Simulation summary

The reaction Zn* + 2 F* + Si(CH3)3(OCH3)(g) → Zn vacancy + ZnF(OCH3)(g) + SiF(CH3)3(g) at a top Zn atom (originally bonded to 5 F) on ZnF2(110) (1.65 nm² cell) was studied in rev-vdW-DF2//r2SCAN+rVV10 (remark: r2SCAN+rVV10 missed its lab check on which materials etch), where its overall reaction energy, normalized per atom removed equals 2.92 eV.
Within ωB97X-D3(BJ), gaseous SiCl3(OSiH3)⁺ (doublet, cation of: trichloro(siloxy)silane) is found to have a largest Cl-Si-O angle (at the central atom) of 114 degrees.
Within r2SCAN+rVV10//rev-vdW-DF2, CH2CCCCH on Co/Si-terminated CoSi2(110) (remark: the same calculation in rev-vdW-DF2 missed its lab check) is found to have an energy of formation from CH4(g) and H2(g) of 6.83 eV.
Within r2SCAN+rVV10, a rearranged form of fluorinated β-Ga2O3(010), with terminal F and bridging F, after replacing 2.2 O per nm² by 2 F each (1.37 nm² cell) (remark: a rebuilt layer, which a real surface needn't reach; from a provisional projection) is found to have a mean ICOHP per F–Ga bond, added F with 2 Ga neighbours of -4.57 eV and a mean fluorine–gallium bond order (ICOBI) for added fluorine bound to 2 Ga of 0.39.
ZrO2 in the polar orthorhombic Pca2₁ phase with La on 6.25% of the cation sublattice, layered by filling adjacent cation planes ⊥ b in turn, and charge-compensating vacancies on 1.56% of O sites (stress-free, Zr30La2O63 cell, single domain, axis 1 the long one and 3 along the polarization as counted from fluorite) was studied in r2SCAN+rVV10 (remark: not checked against measurements), where its elastic constant C11 equals 338 GPa, its elastic constant C22 equals 361 GPa, its elastic constant C33 equals 353 GPa, its elastic constant C23 equals 125 GPa, its elastic constant C13 equals 101 GPa and its elastic constant C12 equals 135 GPa.
An O atom (bonded to 2 In, 1 Ga and 1 Zn; 3.62 Å from the defect) at an O vacancy holding one H (charge +1; as H on metal; the missing O was bonded to 3 In; nearest metals In at 2.1 Å, In at 2.1 Å, In at 2.2 Å, Zn at 2.9 Å and Ga at 3.4 Å) in a-InGaZnO4 obtained at a quenching rate of 3 K ps⁻¹ was studied in HSE06 on r2SCAN geometries (remark: such values missed their lab check; a learned potential made the glass), where its ¹⁷O quadrupole coupling C_Q (eQV_zz/h) equals -2.41 MHz.
Within DFT (r2SCAN), an O atom (neighbours Zn at 1.87 Å (which has 3 O), In at 2.11 Å (6 O), In at 2.17 Å (6 O); 3.08 Å from the defect) at an O vacancy (charge +1; the missing O was bonded to 1 In, 1 Ga and 1 Zn; nearest metals Zn at 1.7 Å, Ga at 1.9 Å, In at 2.7 Å, Zn at 3.3 Å and Zn at 3.3 Å) in amorphous In-Ga-Zn oxide (In:Ga:Zn = 5:1:6) (remark: not checked against measurements; a learned potential made the glass; it may ionize in a larger cell; this form is never the stable one in HSE06) is found to have an isotropic component of the ¹⁷O hyperfine tensor of -40.5 MHz, a ¹⁷O hyperfine principal value (smallest in magnitude) of -30.5 MHz, a ¹⁷O HFC tensor principal value of intermediate magnitude of -30.7 MHz and a ¹⁷O hyperfine principal value (largest in magnitude) of -60.4 MHz.
SiO* dissociation to O* and Si* on γ-TiAl(110) with Al termination was studied in RPBE//rev-vdW-DF2 (remark: not checked against measurements), where its reaction energy for separately adsorbed reactants and products equals -0.58 eV.
the gas-phase reaction Pt(CO)3(CNMe) → Pt(CO)3 + CNMe (CNMe: methyl isocyanide) was studied in a collision-limit estimate on r2SCAN-D4//PBE0-D3(BJ) (remark: not checked against measurements), where its upper bound on log10(k∞/s⁻¹) at 200 °C equals 8.0, its upper bound on log10(k∞/s⁻¹) at 300 °C equals 9.7 and its upper bound on log10(k∞/s⁻¹) at 400 °C equals 10.8.
the gas-phase dissociative ionization e⁻ + WO(OH)2 → WO(OH)⁺ + OH + 2 e⁻ was studied in ωB97M-V//ωB97X-D3(BJ) (remark: not checked against measurements), where its thermodynamic energy threshold E_thr at 0 K equals 13.45 eV.
Within PBEsol ΔSCF on r2SCAN+rVV10 geometries, a C atom (bonded to 3 C and La; one of 3 alike) of intact adsorbed La(iPrCp)3 on (101) face of alpha-cristobalite SiO2 carrying 4.9 hydroxyls per square nanometre as single silanols (coverage 0.61 per nm²) (remark: not checked against measurements; less sure, as electrons probably drifted into a level that the hole pulls down) is found to have a core-level C 1s binding-energy shift (relative to C bonded to 3 C and La in gaseous La(iPrCp)3) of -0.38 eV.
orthorhombic Y3Rh2Si3 in Cmcm, orthorhombic (r2SCAN structure, axes a < b < c) was studied in LAK + Boltzmann transport with a constant relaxation time (remark: the same calculation in r2SCAN missed its lab check on Hall coefficients for a constant mean free path; the mean Hall coefficient's sign depends on the scattering that is assumed), where its weak-field ordinary Hall coefficient at 295 K with the magnetic field along the a axis equals 0.585 ×10⁻¹⁰ m³/C, its ordinary Hall effect (OHE) coefficient in a weak b-axis magnetic field at 295 K (negative for electrons) equals 0.316 ×10⁻¹⁰ m³/C, its 295 K low-field ordinary Hall coefficient (B along c, electrons negative, holes positive) equals 3.54 ×10⁻¹⁰ m³/C and its ordinary Hall coefficient R_0 in the weak-field limit at 295 K, averaged over directions (negative for electron-like carriers) equals 1.48 ×10⁻¹⁰ m³/C.
Within transition-state theory on rev-vdW-DF2//r2SCAN+rVV10, the etch step (*Si)2(*SiH)SiH + HF(g) + H2O(g) → (*Si)2(*SiH)SiF + H2(g) + H2O(g) (HF replacing H, with H2O as the proton's relay) on Si(100)(2×1)-H, one H atop each dimer atom (1.18 nm² cell) (remark: r2SCAN+rVV10 missed its lab check on barriers) is found to have a base-10 logarithm of the forward rate constant in s⁻¹ at 25 °C, with the adsorbed state as the initial state of -4.1, a base-10 logarithm of the forward rate constant in s⁻¹ at 250 °C, with the adsorbed state as the initial state of 2.7 and a base-10 logarithm of the forward rate constant in s⁻¹ at 600 °C, with the adsorbed state as the initial state of 6.3.
Within DD-r2SCAN + one-dimensional multiphonon theory with HSE06 coupling, F on N's site next to a vacancy of Ga in wurtzite GaN in P63mc (net spin 1 μB at charge 0 and 0 μB at charge -1) (remark: other routes probably dominate; depends on where the coupling is taken; such values missed their lab check badly, and real capture can be far faster) is found to have a direct NMP electron capture cross section, 300 K, charge state 0 of 3.4e-24 cm².
Within r2SCAN-D4//ωB97X-D3(BJ), gaseous Ir(OAc)3 (name: tris(acetato)iridium) (remark: not checked against measurements) is found to have a vertical IP of 7.66 eV, an adiabatic ionization energy of 7.52 eV, an AEA of 1.16 eV and an anion vertical detachment energy of 2.69 eV.
Within vdW-DF2, CF2 adsorbed on Ir(111), with a quarter layer of O in fcc hollows (2×2) (coverage 0.98 per nm², intact) (remark: not checked against measurements; at best metastable, as a reacted form is lower in r2SCAN+rVV10) is found to have a ΔE_ads (negative means binding) of -2.22 eV.